First-principles data

Task: estimate the r2SCAN+rVV10 shifted to the HSE06 gap result for C18H16O2 (space group P21/c).
Answer: direct optical absorption onset E_onset at 1 μm⁻¹ 3.82 eV, calculated absorption edge offset above Eg 0.26 eV, direct optical absorption onset E_onset at 10 μm⁻¹ 5.14 eV, direct contribution to the absorption coefficient at 589 nm 0.00 per μm and maximum theoretical PV efficiency for a 0.5-micrometer-thick absorber (direct absorption only) 0.3 %

Q: What does r²SCAN give for rhombohedral Sc₂Au₄ZnIn intermetallic (space group R3̄m, no. 166)?
A: The C11 is 164 GPa, the C12 is 102 GPa, the C13 is 85.9 GPa, the C33 is 178 GPa, the C44 is 20.7 GPa and the C14 is -14.1 GPa.